Computed values

| Crystal | Space group | Case | Functional | Remark | Net magnetic moment [μB per atom] |
|---|---|---|---|---|---|
| MnCrAl₆ | #123 | - | optB88-vdW+SOC | - | 0.36 |
| Ti2Fe2Ir2SnAl | P-4m2 | - | AM05 | - | 0.13 |
| CoCu5 | C2/m | - | DFT-LDA | - | 0.19 |
| NiRhPdGa | #216 | +1% biaxial strain in the (001) plane | TM | - | 0.24 |
| Mo₂AuSe₄ | #227 | - | N12 | not the ground state | 0.26 |
| MgMnF6 | Fm-3m | spins parallel | DFT-LDA | - | 0.38 |
| HfPdNiGa | #216 | on the lattice of TiPdNiGa | HSE06 hybrid DFT | - | 0.00 |
| Mn2Co5Pt | P4mm | +3% biaxial strain in the (110) plane | r2SCAN meta-GGA | - | 2.09 |
| Cs₂NaMnH₆ | #164 | spins parallel | PBEsol+SOC | - | 0.20 |
| CaGd₂Zn₆ | #191 | - | DFT (PBEsol) | - | 1.63 |
| EuIn₂ | #74 | on the lattice of EuCd2 | DFT (PBEsol) | - | 2.42 |
| Bi2RuCoO6 | C2/m | - | DFT (PBEsol) | - | 0.11 |